[r2SCAN+D3(BJ)] Ra₂AsI [R3̄m], -2% uniaxial strain along [11-20]: volume = 44.9 A^3/atom